{"compound": "ferroelectric LiTaO3", "space_group": "R3c", "system": "P substituting for O, 1 in 24", "method": "r2SCAN meta-GGA", "energy of substitution [eV]": 7.83}
{"compound": "tetragonal Fe2B", "space_group": "I4/mcm, tetragonal", "system": "Cd_Fe defect, 1 in 16", "method": "r2SCAN+rVV10", "remark": "doubtful: it includes the strain energy of another functional's geometry", "energy of substitution [eV]": 2.78}
{"compound": "triclinic In3Ga3P4As2", "space_group": "P1, triclinic", "system": "Ge_As defect (site 1 of 2), 1 in 6", "method": "BEEF-vdW", "remark": "doubtful: it includes the strain energy of another functional's geometry", "energy of substitution [eV]": 1.28}
{"compound": "Ca2ZnTeO6", "space_group": "R3", "system": "Sb substituting for Ca (site 1 of 2), 1 in 6", "method": "PET-OMAD-S (machine-learned potential)", "energy of substitution [eV]": 4.82}
{"compound": "cubic Si", "space_group": "Ia-3, cubic", "system": "C_Si defect, 1 in 64", "method": "r2SCAN meta-GGA", "energy of substitution [eV]": 1.52}
{"compound": "hexagonal CuCNS", "space_group": "P63mc, hexagonal", "system": "Ni_Cu defect, 1 in 8", "method": "HSE06 hybrid DFT", "remark": "doubtful: it includes the strain energy of another functional's geometry", "energy of substitution [eV]": 0.41}
{"compound": "tetragonal Rb5NaO2Te", "space_group": "P4/mmm, tetragonal", "system": "As_Te defect, 1 in 4", "method": "GGA-PBEsol", "energy of substitution [eV]": 2.77}
{"compound": "monoclinic Y2O3", "space_group": "C2/m, monoclinic", "system": "Ge_O defect (site 3 of 5), 1 in 27", "method": "GGA-PBEsol", "energy of substitution [eV]": 9.77}
{"compound": "trigonal CaCuAs", "space_group": "P31m, trigonal", "system": "Co_Cu defect, 1 in 9", "method": "PET-OMat-S (machine-learned potential)", "energy of substitution [eV]": 0.67}
{"compound": "trigonal Zr6CuTe2", "space_group": "P31m, trigonal", "system": "Cl_Te defect, 1 in 12", "method": "GGA-PBEsol", "energy of substitution [eV]": 1.38}
{"compound": "trigonal Ge", "space_group": "P-3m1, trigonal", "system": "vanadium at a substitutional site, 1 in 36", "method": "r2SCAN meta-GGA", "remark": "doubtful", "energy of substitution [eV]": 1.69}
{"compound": "trigonal SrFeCr2O8", "space_group": "P-3, trigonal", "system": "F_O defect (1-fold site), 1 in 24", "method": "HSE06 hybrid DFT", "remark": "doubtful: the cells may be in different spin or electronic states, so their differences needn't come from the stated change", "energy of substitution [eV]": -2.55}
{"compound": "Ba3Mg2Al7", "space_group": "C2/m", "system": "Li substituting for Mg, 1 in 6", "method": "r2SCAN meta-GGA", "remark": "doubtful", "energy of substitution [eV]": -0.09}
{"compound": "La4NS3Cl3", "space_group": "P63mc", "system": "As substituting for N, 1 in 4", "method": "DFT-LDA", "remark": "doubtful: it includes the strain energy of another functional's geometry", "energy of substitution [eV]": 4.48}
{"compound": "ZrNi2Si2", "space_group": "I4/mmm", "system": "Au substituting for Ni, 1 in 10", "method": "GGA-PBEsol", "energy of substitution [eV]": 1.39}
{"compound": "paramelaconite (Cu4O3)", "system": "Li_Cu defect (4-fold site), 1 in 16", "method": "GGA-PBEsol", "remark": "doubtful: it relaxed to a cell whose proportions differ from the given one's by over 8%", "energy of substitution [eV]": -2.45}
{"compound": "cubic Nb3Sn", "system": "Ti_Nb defect, 1 in 24", "method": "SevenNet-0 (machine-learned potential)", "energy of substitution [eV]": -0.28}
{"compound": "tetragonal LiZn2AlO4", "space_group": "I-42m, tetragonal", "system": "Si_Al defect, 1 in 5", "method": "SCAN+rVV10", "remark": "doubtful: it includes the strain energy of another functional's geometry", "energy of substitution [eV]": 1.75}
{"compound": "Rb2PdI6", "space_group": "Fm-3m", "system": "K substituting for Rb, 1 in 8", "method": "HSE06 hybrid DFT", "energy of substitution [eV]": 0.17}
{"compound": "monoclinic Hf3CuGa3", "space_group": "C2/m, monoclinic", "system": "Ta_Hf defect (9-fold site), 1 in 18", "method": "r2SCAN+SOC", "remark": "doubtful: it includes the strain energy of another functional's geometry", "energy of substitution [eV]": 0.88}
{"compound": "sinoite (Si2N2O)", "system": "In_Si defect, 1 in 16", "method": "r2SCAN meta-GGA", "energy of substitution [eV]": 6.36}
{"compound": "tetragonal Ti2MnFePt2Al2", "space_group": "P-4m2, tetragonal", "system": "Co_Fe defect, 1 in 4", "method": "r2SCAN meta-GGA", "energy of substitution [eV]": -0.59}
{"compound": "monoclinic ordered Mg0.5Cd0.5S0.5Se0.5", "space_group": "Pm, monoclinic", "system": "As_S defect (next to 3 Cd and 1 Mg), 1 in 8", "method": "r2SCAN meta-GGA", "energy of substitution [eV]": 2.90}
{"compound": "monoclinic Ti4CoAl3", "space_group": "Cm, monoclinic", "system": "Pt_Co defect, 1 in 5", "method": "vdW-DF-C09", "remark": "doubtful: it includes the strain energy of another functional's geometry", "energy of substitution [eV]": -1.28}